First-principles data

r²SCAN run on nickel uranium selenide NiUSe₃ (Pnma) finished: orbital-resolved DOS at E_F for Ni 3d (eV⁻¹ per Ni atom) = 0.15, orbital-resolved DOS at E_F for U 6d (eV⁻¹ per U atom) = 0.019, orbital-resolved DOS at E_F for U 5f (eV⁻¹ per U atom) = 0.097, orbital-resolved DOS at E_F for Se 4p (eV⁻¹ per Se atom) = 0.039
r²SCAN run on YScMgZn (P4mm) (remark: metallic, and in good metals electrons carry most of the heat) finished: Pugh ratio (K/G) = 1.76, longitudinal sound velocity = 4.96 km/s, sound velocity v_T (shear mode) = 2.82 km/s, average acoustic velocity = 3.14 km/s, Debye temperature = 329 K, lower limit of lattice thermal conductivity = 0.73 W m⁻¹ K⁻¹